Simulation summary

ThPt2Si2 [P4/nmm]
functional: r2SCAN
mass density: 12.56 g/cm^3
energy relative to the most stable decomposition products: -110 meV atom⁻¹
atomisation energy per atom: 6.52 eV/atom
electronic density of states at the Fermi level N(EF): 0.29 per eV per atom

Ti6Ga2O (titanium gallium oxide) [Fm-3m]
functional: r2SCAN
mass density: 5.55 g/cm^3
energy relative to the most stable decomposition products: 27 meV atom⁻¹
atomisation energy per atom: 5.02 eV/atom

CaGeN2 [I-42d]
functional: r2SCAN+rVV10
mass density: 4.49 g/cm^3
energy relative to the most stable decomposition products: -143 meV atom⁻¹
atomisation energy per atom: 4.82 eV/atom

C5Hf6N [C2/m]
functional: PBEsol
mass density: 13.09 g/cm^3
energy relative to the most stable decomposition products: -3 meV atom⁻¹
electronic density of states at the Fermi level N(EF): 0.16 per eV per atom